crystal & symmetry & case & method & volume per atom [Å3/atom] \\
\hline
orthorhombic ordered SnS₀.₂₅Se₀.₂₅Te₀.₅ & No. 65 & at a pressure of 4 GPa & N12 & 26.6 \\